First-principles data

We ran DFT (PBEsol) on a (10-10)-oriented film of nickel germanide (NiGe) (about 10 Å thick) and found that its work function φ is 4.7 eV.